DFT-LDA run on chalcopyrite MgGeP2 (remark: doubtful: it includes the strain energy of another functional's geometry) finished: ΔHf = -0.31 eV atom⁻¹